When the (010) surface of Ba$_4$Bi$_2$S (barium bismuth sulfide) [C2/m] (9.6 Å thick) is calculated with WC, the calculated smallest direct gap is 0.411 eV.

When Ru substituting for Rh in RhFeNi2O6 [R3] (1 in 4) is calculated with DFT (r2SCAN) (remark: doubtful), the lattice constant a is 4.993 Å, the lattice constant c is 13.59 Å, the mean distance from the doped site to its 6 nearest neighbours is 1.965 Å and the change in volume per atom is 0.562 %.